Computed values

Calculations on wurtzite-structure Al0.75Sc0.25N containing 8.33 at.% zinc and 8.33 at.% hafnium relative to total cations (zero pressure, one Al28Sc12Hf4Zn4N48 SQS) with LDA (remark: the same calculation in r2SCAN+rVV10 missed its lab check) yield an in-plane optical dielectric constant (perpendicular to c) of 5.63 and an electronic contribution-only relative permittivity ε_∞,33, 3 ∥ c of 5.99.

Calculations on wurtzite GaN with Mg on 2.08% of the cation sites and O on 2.08% of the anion sites (stress-free, one quasi-random Ga47MgN47O cell) with HSE06 (remark: the same calculation in r2SCAN+rVV10 missed its lab check) yield an in-plane optical dielectric constant (perpendicular to c) of 5.04 and an electronic contribution-only relative permittivity ε_∞,33, 3 ∥ c of 5.17.

Calculations on wurtzite Al0.83Sc0.17N with In on 16.7% of the cation sites (stress-free, one quasi-random Al32Sc8In8N48 cell) with r2SCAN (remark: the same calculation in r2SCAN+rVV10 missed its lab check) yield an in-plane optical dielectric constant (perpendicular to c) of 4.96 and an electronic contribution-only relative permittivity ε_∞,33, 3 ∥ c of 5.17.

With r2SCAN+rVV10, we obtain for wurtzite-structure GaN containing 8.33 at.% lithium and 8.33 at.% tantalum relative to total cations (zero pressure, one Ga40Li4Ta4N48 SQS) (remark: this method missed its lab check) an in-plane optical dielectric constant (perpendicular to c) of 5.75 and an electronic contribution-only relative permittivity ε_∞,33, 3 ∥ c of 6.08.

Calculations on cation-deficient wurtzite GaN with 2.08% of cation sites vacant to compensate Ge on 6.25% of cation sites (zero pressure, one Ga44Ge3N48 SQS) with LDA (remark: the same calculation in r2SCAN+rVV10 missed its lab check) yield an in-plane optical dielectric constant (perpendicular to c) of 5.70 and an electronic contribution-only relative permittivity ε_∞,33, 3 ∥ c of 5.85.

With r2SCAN, we obtain for wurtzite-structure AlN containing 16.7 at.% calcium and 16.7 at.% zirconium relative to total cations ((0001) film, equibiaxial strain +1%, one SQS realization, cell contents Al32Ca8Zr8N48) (remark: the same calculation in r2SCAN+rVV10 missed its lab check) an in-plane optical dielectric constant (perpendicular to c) of 5.09 and an electronic contribution-only relative permittivity ε_∞,33, 3 ∥ c of 5.25.

With r2SCAN, we obtain for wurtzite AlN with La on 16.7% of the cation sites, with the dopants filling whole columns along c (stress-free, Al40La8N48 cell) (remark: the same calculation in r2SCAN+rVV10 missed its lab check) an in-plane optical dielectric constant (perpendicular to c) of 5.10 and an electronic contribution-only relative permittivity ε_∞,33, 3 ∥ c of 5.05.

With HSE06, we obtain for In-doped wurtzite GaN with In on 4.17% of cation sites (zero pressure, one Ga46In2N48 SQS) (remark: the same calculation in r2SCAN+rVV10 missed its lab check) an in-plane optical dielectric constant (perpendicular to c) of 5.14 and an electronic contribution-only relative permittivity ε_∞,33, 3 ∥ c of 5.29.

Calculations on cation-deficient wurtzite Al0.75Sc0.25N with 2.08% of cation sites vacant to compensate Hf on 6.25% of cation sites ((0001) film, equibiaxial strain -3%, one SQS realization, cell contents Al32Sc12Hf3N48) with r2SCAN (remark: the same calculation in r2SCAN+rVV10 missed its lab check) yield an in-plane optical dielectric constant (perpendicular to c) of 4.95 and an electronic contribution-only relative permittivity ε_∞,33, 3 ∥ c of 5.21.

With r2SCAN+rVV10, we obtain for wurtzite GaN with Be on 6.25% of the cation sites and compensating vacancies on 2.08% of the N sites (stress-free, one quasi-random Ga45Be3N47 cell) (remark: this method missed its lab check) an in-plane optical dielectric constant (perpendicular to c) of 5.44 and an electronic contribution-only relative permittivity ε_∞,33, 3 ∥ c of 5.66.

With PBEsol, we obtain for wurtzite-structure AlN containing 16.7 at.% magnesium and 16.7 at.% silicon relative to total cations ((0001) film, equibiaxial strain +1%, one SQS realization, cell contents Al32Mg8Si8N48) (remark: the same calculation in r2SCAN+rVV10 missed its lab check) an in-plane optical dielectric constant (perpendicular to c) of 4.64 and an electronic contribution-only relative permittivity ε_∞,33, 3 ∥ c of 4.84.

Calculations on wurtzite Zn0.67Mg0.33O with Li on 4.17% of the cation sites and compensating vacancies on 2.08% of the O sites (stress-free, one quasi-random Zn30Mg16Li2O47 cell) with r2SCAN+rVV10 (remark: this method missed its lab check) yield an in-plane optical dielectric constant (perpendicular to c) of 3.59 and an electronic contribution-only relative permittivity ε_∞,33, 3 ∥ c of 3.66.

With r2SCAN, we obtain for wurtzite-structure GaN containing 8.33 at.% zinc and 8.33 at.% silicon relative to total cations ((0001) film, equibiaxial strain +2%, one SQS realization, cell contents Ga40Zn4Si4N48) (remark: the same calculation in r2SCAN+rVV10 missed its lab check) an in-plane optical dielectric constant (perpendicular to c) of 5.51 and an electronic contribution-only relative permittivity ε_∞,33, 3 ∥ c of 5.56.

With r2SCAN+rVV10, we obtain for wurtzite AlN:Mg (18.8% of cation sites) with compensating N vacancies (6.25% of N sites) (zero pressure, one Al39Mg9N45 SQS) (remark: this method missed its lab check) an in-plane optical dielectric constant (perpendicular to c) of 4.45 and an electronic contribution-only relative permittivity ε_∞,33, 3 ∥ c of 4.76.

With PBEsol, we obtain for cation-deficient wurtzite AlN with 2.08% of cation sites vacant to compensate Si on 6.25% of cation sites (zero pressure, one Al44Si3N48 SQS) (remark: the same calculation in r2SCAN+rVV10 missed its lab check) an in-plane optical dielectric constant (perpendicular to c) of 4.56 and an electronic contribution-only relative permittivity ε_∞,33, 3 ∥ c of 4.78.

Calculations on wurtzite ZnO with Ca on 8.33% of the cation sites ((0001) film at +3% biaxial strain, one quasi-random Zn44Ca4O48 cell) with r2SCAN (remark: the same calculation in r2SCAN+rVV10 missed its lab check) yield an in-plane optical dielectric constant (perpendicular to c) of 4.23 and an electronic contribution-only relative permittivity ε_∞,33, 3 ∥ c of 4.20.